Computed values

r²SCAN predicts that Ga$_{2}$Mg$_{6}$N (Fm-3m, cubic) has a plasma frequency of 5.29 eV, a rms Fermi velocity of 7.03 ×10⁵ m/s and a resistivity times mean free path of 13.1 ×10⁻¹⁶ Ω m².